DFT results

BaPt2As (Fddd) was studied in r²SCAN, where its cell parameter a equals 7.415 Å, its unit-cell parameter b equals 7.418 Å, its cell parameter along the c axis equals 16.14 Å, its density ρ equals 9.016 g/cc, its mean distance to the closest neighbouring atom equals 2.694 Å and its avg. distance from As to its 4 NNs equals 2.406 Å.
La12Pd25PtZn8 (Pm-3m) was studied in r²SCAN, where its cell parameter a equals 9.712 Å.
Within r²SCAN+rVV10, WMo3Se2Te6 (#8) is found to have a cell parameter a of 28.46 Å, a unit-cell parameter b of 3.481 Å and a cell parameter along the c axis of 6.030 Å.
A substitutional Cr impurity at the In site in CuInTe2 (#122) (1 in 8) was studied in r²SCAN, where its cell parameter a equals 6.233 Å, its cell parameter along the c axis equals 12.32 Å, its mean distance between the dopant and its 4 nearest neighbours equals 2.692 Å and its change in cell volume per atom equals -1.076 %.
A substitutional Ga impurity at the Si site in Ca3Pt4Si2 (#12) (1 in 6) was studied in r²SCAN, where its cell parameter a equals 10.62 Å, its unit-cell parameter b equals 4.257 Å, its cell parameter along the c axis equals 8.411 Å, its mean distance between the dopant and its 4 nearest neighbours equals 2.544 Å and its change in cell volume per atom equals 0.575 %.
CaLa2Zn (#123) was studied in r²SCAN, where its cell parameter a equals 3.872 Å and its cell parameter along the c axis equals 9.077 Å.
Within r²SCAN, a substitutional Hg impurity at the In site in HfPdIn (#157) (1 in 9) is found to have a cell parameter a of 7.529 Å, a cell parameter along the c axis of 3.482 Å, a mean distance between the dopant and its 4 nearest neighbours of 2.761 Å and a change in cell volume per atom of -0.319 %.
Within PBEsol, BaMnAl3 (#221) is found to have a cell parameter a of 4.716 Å.
Within r²SCAN, Zr2TiNi9 (P4/mmm) is found to have a cell parameter a of 3.676 Å and a cell parameter along the c axis of 10.97 Å.
Ta2Rh3 (#43) was studied in r²SCAN, where its cell parameter a equals 9.435 Å, its unit-cell parameter b equals 13.17 Å, its cell parameter along the c axis equals 4.959 Å, its density ρ equals 14.46 g/cc, its mean distance to the closest neighbouring atom equals 2.603 Å and its shortest nearest-neighbor distance equals 2.599 Å.
CaSb (#189) was studied in r²SCAN, where its cell parameter a equals 8.402 Å and its cell parameter along the c axis equals 6.412 Å.
ScZrZn2 (#225) was studied in r²SCAN, where its cell parameter a equals 6.648 Å, its density ρ equals 6.034 g/cc, its mean distance to the closest neighbouring atom equals 2.879 Å and its shortest nearest-neighbor distance equals 2.879 Å.